[HSE06 hybrid DFT] orthorhombic cadmium diphosphide (remark: doubtful: the k-points may have missed a band edge, or a crossing of bands): calculated width of the largest electronic gap close to E_F = 2.291 eV, calculated energy separation between the highest filled and lowest empty states = 2.291 eV; vs experiment: CdP2 (phase not stated): band gap = 2.02 eV
[GGA-PBE] TiSi2O6 in C222, No. 21, neutral vacant oxygen site (Va_O) (next to 2 Si), 36 atoms per supercell: calculated width of the largest electronic gap close to E_F = 3.675 eV, calculated energy separation between the highest filled and lowest empty states = 3.675 eV